DFT results

Formula, Space group, Case, Theory, Remark, Result, measured
O4 Ti1 Tl4, "C2/m, #12", -, r2SCAN, -, density 6.84 g/cm³; energy above competing phases 22 meV/atom; cohesive energy 4.29 eV/atom, -
N3S3Cl3, P21/m, -, HSE06+D3, -, calculated band gap 3.66 eV, -
NaV3S6, P-1, no spin, r2SCAN, -, energy of formation -1.11 eV per atom, -
CaSm2O4, Pbam, -, r²SCANh, -, energy of formation -3.52 eV per atom, -
Nb1 Si2 Zr1, "P-1, #2", -, r2SCAN, -, energy of formation -0.74 eV per atom, -
nickel ferrite, "Imma, #74", -, r2SCAN, -, energy of formation -1.55 eV per atom, "NiFe2O4 (trevorite, Fd-3m): formation enthalpy -258.1 kcal/mol, or -1.599 eV/atom"
Ag5 Sr1 Ti3, "Pmma, #51", -, r2SCAN, -, volume 20.2 Å³ per atom, -
Ti6Cr6Ge5Sb, P-62m, -, r2SCAN, -, density 6.39 g/cm³; energy above competing phases 71 meV/atom; cohesive energy 4.33 eV/atom; states at Fermi level 0.37 per eV per atom, -
Bi2 O5 Ru1, "P2_1/c, #14", -, HSE06, -, calculated band gap 1.66 eV, -
Fe3IrCd, C2/m, -, r2SCAN, -, density 10.72 g/cm³; energy above competing phases 33 meV/atom; cohesive energy 4.54 eV/atom; states at Fermi level 0.37 per eV per atom, -
Cr1 Ge2 V1, "C2/m, #12", -, r2SCAN, -, volume 15.8 Å³ per atom, -
Ba1 F1 P1, "P2_1/m, #11", -, r2SCAN, -, density 4.16 g/cm³; energy above competing phases 105 meV/atom; cohesive energy 4.59 eV/atom, -
MgMn3Ni4, P4/mmm, -, r2SCAN, -, volume 12.7 Å³ per atom, -
Co1 Ga1 N1 V3, "P2_13, #198", -, r2SCAN, -, volume 11.2 Å³ per atom, -
ordered NiSb0.5P0.5, "Pbcm, #57", -, r²SCAN+rVV10, -, energy of formation -0.32 eV per atom, -
BiSnCl5, P63/m, -, r²SCAN+rVV10, -, net moment 0.00 μB per atom, -
copper magnesium tin sulfide (1 1 -1), "Pm, #6", -, r²SCAN+rVV10, -, surface energy 0.54 J/m², -
Au2 Ca1 Mo4, "R-3m, #166", -, r2SCAN, -, volume 18.7 Å³ per atom, -
BPTeSe3, P1, -, r²SCAN+rVV10, -, density 4.70 g/cm³; energy above competing phases 44 meV/atom; cohesive energy 3.54 eV/atom, -
Al2TeO6, P-31m, -, HSE06, -, calculated least direct gap 3.78 eV; density 5.57 g/cm³, -
Bi1 Mo1 S3, "P6_3mc, #186", -, r²SCAN+rVV10, -, energy of formation -0.46 eV per atom, -
Fe1 Li2 O3, "C2/m, #12", "double counting: following, bands: pbesol, kelvin: 600", PBEsol+DMFT at 600 K, -, "magnetic ions' share of the states at the poorer edge of the gap by DMFT, taken as 0 if there is no gap or a wide band sets it 44 %", -
cubic SrCuO3 (1 0 0), -, -, r2SCAN, -, work function 5.82 eV, -
Br1 I2 Zr1, "C2/m, #12", -, HSE06, -, calculated least direct gap 1.27 eV; calculated band gap with spin-orbit coupling 1.05 eV, -
Mo11 N16 Ni4, "P3m1, #156", -, r2SCAN, -, bulk modulus 292 GPa, -
rock-salt lithium bromide, "Fm-3m, #225", -, HSE06, -, calculated least direct gap 6.31 eV, "band gap 7.6 eV (rock salt, mostly low-temperature values)"
As1 Hf1 Mn1, "Pnma, #62", -, r2SCAN, -, volume 15.9 Å³ per atom, -
Cr1 Nb1 Pt5, "Immm, #71", -, r2SCAN, -, net moment 0.03 μB per atom, -
Cr3 Si1 Sr1, "P4/nmm, #129", -, r2SCAN, -, net moment 0.00 μB per atom, -
Ge2 O5 Sn1, "P-1, #2", -, r²SCAN+rVV10, -, net moment 0.00 μB per atom, -
Fe2 S8 Si1 Zn3 (0 0 1), "P2_1, #4", -, r2SCAN, perhaps lowered by a distortion, surface energy 0.55 J/m², -
Y2FeNi2, Cmce, -, r2SCAN, -, lead of the best altermagnetic order over the best other -254.2 meV per magnetic atom, -